Computed values

1. three-coordinated Ge defect (2 × Ge, 1 × O neighbors) near the interface of Ge(001) with HfO2, 0.4 Å into the Ge from interface 2, the lower (001) face of Ge against HfO2, total charge 0, reaction: Ge• + H2O → Ge-OH + H: RPBE (remark: one path at one site in one model; the released atom ends up bonded, not free; may include a change elsewhere in the stack; more than one step, with one saddle converged; not checked against measurements) transition-state energy relative to the isolated neutral dangling bond and gas-phase H2O 1.48 eV